Computed values

SnGe2 (P-3m1, trigonal) (biaxially strained by -1% in the (0001) plane) was studied in PET-OMat-S (machine-learned potential), where its strain energy per atom equals 1.970 meV atom⁻¹ and its average in-plane stress (σxx + σyy)/2 (tensile > 0) equals -1.132 GPa.

CuNiSb2 (P-3m1, trigonal) was studied in DFT-r2SCAN, where its wavenumber of the lowest-lying optical phonon at the Brillouin zone centre (negative if imaginary) equals 111.4 1/cm.

NaIF (I4/mmm, tetragonal) was studied in r2SCAN+SOC, where its volume per atom equals 24.1 Å^3/atom.

Within DFT-PBEsol, Sn2PbMgTe4 (P2/m, monoclinic) (biaxially strained by +4.5% in the (001) plane) is found to have a volume per atom of 31.7 Å^3/atom.

Within HSE06+D3(BJ), SnSSe (P-3m1, trigonal) is found to have a computed lowest direct bandgap of 2.030 eV.

SrRhZn (P-6m2) was studied in HSEsol, where its volume per atom equals 22.4 Å^3/atom.

HfCaNa2Te4 (P2/m, monoclinic) was studied in DFT-PBEsol, where its volume per atom equals 29.6 Å^3/atom.

NiMn2CoFe2 (P4mm, tetragonal) was studied in DFT-PBEsol (remark: doubtful), where its elastic stiffness c13 equals 161.1 GPa, its elastic stiffness c33 equals 324.1 GPa, its elastic stiffness c44 equals 188.5 GPa, its largest atomic spin magnetic moment equals 1.887 μ_B, its polycrystalline Poisson's ratio ν (Hill average) equals 0.245 and its polycrystalline P-wave velocity equals 6.691 km s⁻¹.

Within DFT-PBEsol, NiV2O6 (C2/m) (remark: without LO-TO splitting) is found to have a highest Γ-point phonon frequency of 962 1/cm.

Sc3GeSe2 (Immm, orthorhombic) was studied in HSE12, where its DOS within ~0.2 eV of EF equals 0.236 states/eV per atom.

Within DFT-r2SCAN, Rb2Li2ZnCdSe4 (C222) (remark: without LO-TO splitting) is found to have a highest Γ-point phonon frequency of 371 1/cm.

CaBa2Te3 (P-3m1, trigonal) was studied in DFT-r2SCAN, where its CBM effective mass equals 0.38 m_e.

NbCaB4 (P6/mmm, hexagonal) was studied in optB88-vdW, where its DOS within ~0.4 eV of EF equals 0.286 states/eV per atom.

ZnTi2Ge3 (Amm2, orthorhombic) ((100) plane strained biaxially by +2%, remaining dimensions unchanged) was studied in DFT-HSE06, where its DOS within ~0.2 eV of EF equals 0.398 states/eV per atom, its strain energy per atom equals 9.960 meV atom⁻¹ and its average in-plane stress (σxx + σyy)/2 (tensile > 0) equals 4.869 GPa.

Zn3PdSr (I4mm, tetragonal) was studied in DFT-r2SCAN, where its DOS within ~0.2 eV of EF equals 0.424 states/eV per atom, its Drude plasma energy ħω_p averaged over directions equals 5.785 eV, its ωp (basal plane) equals 6.254 eV, its c-axis Drude plasma frequency equals 4.708 eV, its ρ0λ averaged over transport directions equals 12.38 10⁻¹⁶ Ω m² and its basal-plane resistivity scaling figure of merit (ρ0λ) equals 10.60 10⁻¹⁶ Ω m².

Within Stillinger-Weber (force field), Cd5Hg3Se4Te4 (R3m) is found to have a K0 of 47 GPa.